- tetragonal LaPdGa6 in P4/mmm, cell and coordinates from the r²SCAN meta-GGA: HSE06 + Boltzmann transport with a constant mean free path (remark: the same calculation in r2SCAN missed its lab check; so anisotropic that a polycrystal's value can lie far from the mean) nH(295 K) from the magnitude of the mean Hall coefficient 0.892 ×10²² cm⁻³, Hall mobility per nm of mean free path at 295 K 3.85 cm²/(V s)
- zeta′-Au5Sn, cell and coordinates from the r²SCAN meta-GGA: LAK + Boltzmann transport with a constant mean free path (remark: the same calculation in r2SCAN missed its lab check; the mean Hall coefficient's sign depends on the scattering that is assumed) nH(295 K) from the magnitude of the mean Hall coefficient 88.0 ×10²² cm⁻³, Hall mobility per nm of mean free path at 295 K 0.0594 cm²/(V s)
- orthorhombic CaPtGe in Pnma, geometry optimized at the r²SCAN level, axis convention b < a < c: r2SCAN + Boltzmann transport with a constant mean free path (remark: this method missed its lab check; the bands' parts of the mean Hall coefficient nearly cancel, so unequal scattering could change even its sign) nH(295 K) from the magnitude of the mean Hall coefficient 13.8 ×10²² cm⁻³, Hall mobility per nm of mean free path at 295 K 0.260 cm²/(V s)
- orthorhombic LuNiC2 in Amm2, r2SCAN-optimized geometry with lattice parameters a < b < c: HSE06 + Boltzmann transport with a constant mean free path (remark: the same calculation in r2SCAN missed its lab check; the lattice has imaginary phonons at 295 K in one or more functionals; so anisotropic that a polycrystal's value can lie far from the mean) nH(295 K) from the magnitude of the mean Hall coefficient 0.523 ×10²² cm⁻³, Hall mobility per nm of mean free path at 295 K 5.52 cm²/(V s)
- PdHg in P213, r2SCAN structure: r2SCAN + Boltzmann transport with a constant mean free path (remark: this method missed its lab check) nH(295 K) from the magnitude of the mean Hall coefficient 4.56 ×10²² cm⁻³, Hall mobility per nm of mean free path at 295 K 1.05 cm²/(V s)
- LaPdSb2 in P4/nmm, r2SCAN structure: LAK + Boltzmann transport with a constant mean free path (remark: the same calculation in r2SCAN missed its lab check; without dispersion, so weakly bound layers or chains may lie too far apart; the mean Hall coefficient's sign depends on the scattering that is assumed; so anisotropic that a polycrystal's value can lie far from the mean) nH(295 K) from the magnitude of the mean Hall coefficient 1.23 ×10²² cm⁻³, Hall mobility per nm of mean free path at 295 K 2.74 cm²/(V s)
- cubic Ti4P3 in I-43d, cell and coordinates from the r²SCAN meta-GGA: HSE06 + Boltzmann transport with a constant mean free path (remark: the same calculation in r2SCAN missed its lab check) nH(295 K) from the magnitude of the mean Hall coefficient 1.97 ×10²² cm⁻³, Hall mobility per nm of mean free path at 295 K 1.92 cm²/(V s)
- CaPdPb in P-62m, r2SCAN structure: HSE06 + Boltzmann transport with a constant mean free path (remark: the same calculation in r2SCAN missed its lab check) nH(295 K) from the magnitude of the mean Hall coefficient 1.45 ×10²² cm⁻³, Hall mobility per nm of mean free path at 295 K 2.10 cm²/(V s)
- cubic Li2AuTl in F-43m, cell and coordinates from the r²SCAN meta-GGA: LAK + Boltzmann transport with a constant mean free path (remark: the same calculation in r2SCAN missed its lab check; the lattice has imaginary phonons at 295 K in one or more functionals) nH(295 K) from the magnitude of the mean Hall coefficient 10.6 ×10²² cm⁻³, Hall mobility per nm of mean free path at 295 K 0.551 cm²/(V s)
- ε1-copper germanide, geometry optimized at the r²SCAN level, axis convention a < c < b: r2SCAN + spin-orbit coupling + Boltzmann transport with a constant mean free path (remark: the same calculation in r2SCAN missed its lab check) nH(295 K) from the magnitude of the mean Hall coefficient 4.69 ×10²² cm⁻³, Hall mobility per nm of mean free path at 295 K 1.39 cm²/(V s)
- orthorhombic Sc5Pd4Si6 in Immm, r2SCAN-optimized geometry with lattice parameters a < b < c: r2SCAN + spin-orbit coupling + Boltzmann transport with a constant mean free path (remark: the same calculation in r2SCAN missed its lab check; so anisotropic that a polycrystal's value can lie far from the mean) nH(295 K) from the magnitude of the mean Hall coefficient 1.59 ×10²² cm⁻³, Hall mobility per nm of mean free path at 295 K 1.06 cm²/(V s)
- D019 Al3Y in P63/mmc, cell and coordinates from the r²SCAN meta-GGA: HSE06 + Boltzmann transport with a constant mean free path (remark: the same calculation in r2SCAN missed its lab check; so anisotropic that a polycrystal's value can lie far from the mean) nH(295 K) from the magnitude of the mean Hall coefficient 4.50 ×10²² cm⁻³, Hall mobility per nm of mean free path at 295 K 0.777 cm²/(V s)
- WC-type niobium nitride, cell and coordinates from the r²SCAN meta-GGA: LAK + Boltzmann transport with a constant mean free path (remark: the same calculation in r2SCAN missed its lab check) nH(295 K) from the magnitude of the mean Hall coefficient 0.0800 ×10²² cm⁻³, Hall mobility per nm of mean free path at 295 K 5.82 cm²/(V s)
- FeB-type titanium monosilicide, r2SCAN-relaxed structure, b < c < a: LAK + Boltzmann transport with a constant mean free path (remark: the same calculation in r2SCAN missed its lab check) nH(295 K) from the magnitude of the mean Hall coefficient 0.613 ×10²² cm⁻³, Hall mobility per nm of mean free path at 295 K 3.20 cm²/(V s)
- cubic LuPb3 in Pm-3m, cell and coordinates from the r²SCAN meta-GGA: LAK + Boltzmann transport with a constant mean free path (remark: the same calculation in r2SCAN missed its lab check) nH(295 K) from the magnitude of the mean Hall coefficient 2.68 ×10²² cm⁻³, Hall mobility per nm of mean free path at 295 K 2.36 cm²/(V s)
- cubic Li3Pb in Fm-3m, cell and coordinates from the r²SCAN meta-GGA: r2SCAN + Boltzmann transport with a constant mean free path (remark: this method missed its lab check) nH(295 K) from the magnitude of the mean Hall coefficient 2.54 ×10²² cm⁻³, Hall mobility per nm of mean free path at 295 K 1.92 cm²/(V s)
- alpha-ThSi2-type lanthanum disilicide in I41/amd, cell and coordinates from the r²SCAN meta-GGA: r2SCAN + Boltzmann transport with a constant mean free path (remark: this method missed its lab check) nH(295 K) from the magnitude of the mean Hall coefficient 4.45 ×10²² cm⁻³, Hall mobility per nm of mean free path at 295 K 0.979 cm²/(V s)
- orthorhombic trinickel boride in Pnma, r2SCAN-optimized geometry with lattice parameters c < a < b: LAK + Boltzmann transport with a constant mean free path (remark: the same calculation in r2SCAN missed its lab check) nH(295 K) from the magnitude of the mean Hall coefficient 8.83 ×10²² cm⁻³, Hall mobility per nm of mean free path at 295 K 0.667 cm²/(V s)
- cubic perovskite SrNbO3 in Pm-3m, cell and coordinates from the r²SCAN meta-GGA: HSE06 + Boltzmann transport with a constant mean free path (remark: the same calculation in r2SCAN missed its lab check) nH(295 K) from the magnitude of the mean Hall coefficient 2.02 ×10²² cm⁻³, Hall mobility per nm of mean free path at 295 K 2.09 cm²/(V s)
- beta-LiPb in Pm-3m, r2SCAN structure: LAK + Boltzmann transport with a constant mean free path (remark: the same calculation in r2SCAN missed its lab check; the lattice has imaginary phonons at 295 K in one or more functionals) nH(295 K) from the magnitude of the mean Hall coefficient 99.6 ×10²² cm⁻³, Hall mobility per nm of mean free path at 295 K 0.0749 cm²/(V s)
- hexagonal SrAg5 in P6/mmm, cell and coordinates from the r²SCAN meta-GGA: HSE06 + Boltzmann transport with a constant mean free path (remark: the same calculation in r2SCAN missed its lab check) nH(295 K) from the magnitude of the mean Hall coefficient 3.48 ×10²² cm⁻³, Hall mobility per nm of mean free path at 295 K 1.52 cm²/(V s)
- CoSn-type RhPb, cell and coordinates from the r²SCAN meta-GGA: HSE06 + Boltzmann transport with a constant mean free path (remark: the same calculation in r2SCAN missed its lab check; so anisotropic that a polycrystal's value can lie far from the mean) nH(295 K) from the magnitude of the mean Hall coefficient 0.895 ×10²² cm⁻³
- tetragonal Pt5TlSi in P4/mmm, cell and coordinates from the r²SCAN meta-GGA: r2SCAN + Boltzmann transport with a constant mean free path (remark: this method missed its lab check) nH(295 K) from the magnitude of the mean Hall coefficient 1.23 ×10²² cm⁻³, Hall mobility per nm of mean free path at 295 K 3.58 cm²/(V s)
- ZrRhGe in Pnma, r2SCAN structure, axes b < a < c: LAK + Boltzmann transport with a constant mean free path (remark: the same calculation in r2SCAN missed its lab check) nH(295 K) from the magnitude of the mean Hall coefficient 9.53 ×10²² cm⁻³, Hall mobility per nm of mean free path at 295 K 0.382 cm²/(V s)